With PBEsol, we obtain for a (110)-oriented MgO surface (slab thickness = 4.5 Å) an average nearest-neighbour interatomic distance of 2.058 Å, a film thickness (nucleus to nucleus) of 2.900 Å and a shortest nearest-neighbor distance of 2.037 Å. Calculations on a (001)-oriented MgSiO3 surface [C2/m, no. 12] (slab thickness = 5.6 Å) with PBE yield an average nearest-neighbour interatomic distance of 1.696 Å, a film thickness (nucleus to nucleus) of 4.322 Å and a shortest nearest-neighbor distance of 1.590 Å. Calculations on a (11-20)-oriented ordered ZnSe0.5Te0.5 surface [P3m1, no. 156] (slab thickness = 6.3 Å) with r2SCAN yield an average nearest-neighbour interatomic distance of 2.452 Å, a film thickness (nucleus to nucleus) of 4.685 Å and a shortest nearest-neighbor distance of 2.376 Å. With PBEsol, we obtain for a (100)-oriented Hf3Zr2TiN6 surface [C2/m, no. 12] (slab thickness = 9.5 Å) an average nearest-neighbour interatomic distance of 2.141 Å, a film thickness (nucleus to nucleus) of 7.776 Å and a shortest nearest-neighbor distance of 2.045 Å. With PBEsol, we obtain for a (100)-oriented Cu2NiSn surface [Pmmn, no. 59] (slab thickness = 8.6 Å) an average nearest-neighbour interatomic distance of 2.553 Å, a film thickness (nucleus to nucleus) of 6.868 Å and a shortest nearest-neighbor distance of 2.527 Å. With PBEsol, we obtain for a (001)-oriented CoCu3 surface [Cmcm, no. 63] (slab thickness = 3.5 Å) an average nearest-neighbour interatomic distance of 2.369 Å, a film thickness (nucleus to nucleus) of 1.735 Å and a shortest nearest-neighbor distance of 2.170 Å. With PBE, we obtain for a (001)-oriented ordered Hf0.5Ti0.5O2 surface [P2/c, no. 13] (slab thickness = 7.7 Å) an average nearest-neighbour interatomic distance of 1.948 Å, a film thickness (nucleus to nucleus) of 6.087 Å and a shortest nearest-neighbor distance of 1.844 Å. With PBE+D3(BJ), we obtain for a 2D sheet of 1T-NbS2 (2 layers thick) an average nearest-neighbour interatomic distance of 2.471 Å, a thickness between the outermost atoms of 8.862 Å and an average interlayer distance d of 5.752 Å. Calculations on a 2D sheet of BN [P-6m2, no. 187] (3 layers thick) with rev-vdW-DF2 yield an average nearest-neighbour interatomic distance of 1.449 Å, a thickness between the outermost atoms of 6.543 Å and an average interlayer distance d of 3.271 Å. With PBE+D3(BJ), we obtain for a 2D sheet of ZrSeTe [P3m1, no. 156] (3 layers thick) an average nearest-neighbour interatomic distance of 2.751 Å, a thickness between the outermost atoms of 16.14 Å and an average interlayer distance d of 6.355 Å. Calculations on the (110) surface of thortveitite-type Mg2As2O7 [C2/m] (15.5 Å film) with PBE yield an average nearest-neighbour interatomic distance of 1.776 Å, a film thickness (nucleus to nucleus) of 14.83 Å and a shortest nearest-neighbor distance of 1.699 Å. With PBE+D3(BJ), we obtain for a 2D sheet of Ga4N3Cl3 [Cm, no. 8] (2 layers thick) an average nearest-neighbour interatomic distance of 1.971 Å and a thickness between the outermost atoms of 12.87 Å. With PBEsol, we obtain for a (110)-oriented c-BP surface (slab thickness = 6.4 Å) an average nearest-neighbour interatomic distance of 1.909 Å, a film thickness (nucleus to nucleus) of 5.081 Å and a shortest nearest-neighbor distance of 1.888 Å. With PBEsol, we obtain for a (100)-oriented Sc2InN3 surface [C2/m, no. 12] (slab thickness = 4.8 Å) an average nearest-neighbour interatomic distance of 2.163 Å, a film thickness (nucleus to nucleus) of 3.490 Å and a shortest nearest-neighbor distance of 2.114 Å. Calculations on a (111)-oriented NaTh3 surface [Pm-3m, no. 221] (slab thickness = 11.4 Å) with r2SCAN yield an average nearest-neighbour interatomic distance of 3.414 Å, a film thickness (nucleus to nucleus) of 10.04 Å and a shortest nearest-neighbor distance of 3.361 Å. Calculations on the (100) surface of ZrO2 [Pca21] (13.3 Å film) with PBE yield an average nearest-neighbour interatomic distance of 2.028 Å, a film thickness (nucleus to nucleus) of 12.83 Å and a shortest nearest-neighbor distance of 1.992 Å. Calculations on the (10-10) surface of TiCoSi [P-62m] (15.5 Å film) with PBEsol yield an average nearest-neighbour interatomic distance of 2.385 Å, a film thickness (nucleus to nucleus) of 14.39 Å and a shortest nearest-neighbor distance of 2.267 Å. Calculations on a (110)-oriented NiPdSi surface [F-43m, no. 216] (slab thickness = 9.8 Å) with PBE yield an average nearest-neighbour interatomic distance of 2.361 Å, a film thickness (nucleus to nucleus) of 7.891 Å and a shortest nearest-neighbor distance of 2.321 Å. With PBE+D3(BJ), we obtain for a sheet of MnFeSeTe [Pmm2] (3 layers) an average nearest-neighbour interatomic distance of 2.433 Å, a thickness between the outermost atoms of 15.48 Å and an average interlayer distance d of 6.024 Å. With PBEsol, we obtain for the (11-20) surface of TiHfCN [R-3m] (4.7 Å film) an average nearest-neighbour interatomic distance of 2.128 Å, a film thickness (nucleus to nucleus) of 3.189 Å and a shortest nearest-neighbor distance of 2.066 Å. Calculations on the (100) surface of PtPb4 [P4/nbm] (10.0 Å film) with PBEsol yield an average nearest-neighbour interatomic distance of 2.773 Å, a film thickness (nucleus to nucleus) of 9.047 Å and a shortest nearest-neighbor distance of 2.716 Å. With PBEsol, we obtain for a (010)-oriented In2GaAlAs4 surface [Cm, no. 8] (slab thickness = 10.4 Å) an average nearest-neighbour interatomic distance of 2.489 Å, a film thickness (nucleus to nucleus) of 8.944 Å and a shortest nearest-neighbor distance of 2.420 Å. Calculations on the (0001) surface of trigonal Te [P3121] (15.9 Å film) with PBEsol (remark: doubtful) yield an average nearest-neighbour interatomic distance of 2.839 Å and a shortest nearest-neighbor distance of 2.762 Å. Calculations on a (11-20)-oriented Hg3SSeTe surface [P3m1, no. 156] (slab thickness = 8.9 Å) with PBE yield an average nearest-neighbour interatomic distance of 2.609 Å, a film thickness (nucleus to nucleus) of 7.785 Å and a shortest nearest-neighbor distance of 2.500 Å. Calculations on a (010)-oriented ordered In0.5Al0.5P surface [Cm, no. 8] (slab thickness = 10.0 Å) with PBEsol yield an average nearest-neighbour interatomic distance of 2.394 Å, a film thickness (nucleus to nucleus) of 8.608 Å and a shortest nearest-neighbor distance of 2.313 Å. With PBEsol, we obtain for a (11-20)-oriented GaAl4PSb4 surface [R3m, no. 160] (slab thickness = 4.3 Å) an average nearest-neighbour interatomic distance of 2.525 Å, a film thickness (nucleus to nucleus) of 2.889 Å and a shortest nearest-neighbor distance of 2.303 Å. Calculations on a 2D sheet of ordered Sn0.5Ge0.5Se [Pmc21, no. 26] (2 layers thick) with rev-vdW-DF2 yield an average nearest-neighbour interatomic distance of 2.631 Å, a thickness between the outermost atoms of 8.442 Å and an average interlayer distance d of 5.613 Å. With PBEsol, we obtain for a (110)-oriented ordered Sc0.5In0.5N surface [P4/mmm, no. 123] (slab thickness = 6.8 Å) an average nearest-neighbour interatomic distance of 2.225 Å, a film thickness (nucleus to nucleus) of 4.620 Å and a shortest nearest-neighbor distance of 2.169 Å. With LDA, we obtain for the (010) surface of Ti2CoCu [P21/m] (7.5 Å film) an average nearest-neighbour interatomic distance of 2.327 Å, a film thickness (nucleus to nucleus) of 6.043 Å and a shortest nearest-neighbor distance of 2.211 Å. With PBE, we obtain for a (100)-oriented CoNi2Si6 surface [I4/mmm, no. 139] (slab thickness = 5.7 Å) an average nearest-neighbour interatomic distance of 2.321 Å, a film thickness (nucleus to nucleus) of 3.958 Å and a shortest nearest-neighbor distance of 2.283 Å. Calculations on a (010)-oriented TiIrO4 surface [Cmmm, no. 65] (slab thickness = 12.9 Å) with PBEsol yield an average nearest-neighbour interatomic distance of 1.938 Å, a film thickness (nucleus to nucleus) of 12.25 Å and a shortest nearest-neighbor distance of 1.811 Å. Calculations on the (001) surface of rock-salt NaCl [Fm-3m] (14.0 Å film) with PBEsol yield an average nearest-neighbour interatomic distance of 2.780 Å, a film thickness (nucleus to nucleus) of 11.30 Å and a shortest nearest-neighbor distance of 2.753 Å.